r2SCAN+D4 run on Zn3Cd2MgTe6 [#25], neutral Cd on the Te site (site 3 of 6), 24-atom cell, from the pure elements finished: defect formation energy = 3.61 eV
HSE06 run on AgCu5 [Amm2], (010) surface, 6.6 Å film finished: computed band gap = 0.00 eV
r2SCAN run on NiCu2Al [I-4m2], (100) surface, 7.2 Å film finished: ⟨dNN⟩ = 2.468 Å, film thickness measured between the outermost atomic centers = 5.459 Å, shortest interatomic distance d_min = 2.428 Å
r2SCAN+D3(BJ) run on SiTeI [#12], substitutional Se on the Te site, 8.33% Se (remark: doubtful: the k-mesh, or the interpolation on it, may be too coarse) finished: computed maximum bandgap in the neighbourhood of the Fermi energy = 1.427 eV, computed energy of the lowest unoccupied state relative to the highest occupied state = 1.427 eV